Calculated properties

The reaction O-SiMe2(OMe)* + H2O → O-SiMe2(OH)* + MeOH (co-reactant's ligand exchange; following O-H* + SiMe2(OMe)2 → O-SiMe2(OMe)* + MeOH; the grafted Si is bonded to one O of the surface) on SiO$_2$(101) (α-cristobalite, 4.9 single silanols/nm²) (1.63 nm² cell) was studied in r2SCAN+rVV10, where its TS bond length of the new Si-O bond equals 1.84 Å, its H-O distance at the transition state (a bond that the reaction forms, shorter of two) equals 1.34 Å, its H-O distance at the transition state (a bond that the reaction forms, longer of two) equals 1.46 Å, its interatomic O-H distance at the TS for the shorter of two bonds that break equals 1.04 Å, its interatomic O-H distance at the TS for the longer of two bonds that break equals 1.11 Å and its saddle-point distance R(Si···O) of the bond broken in the reaction equals 1.96 Å.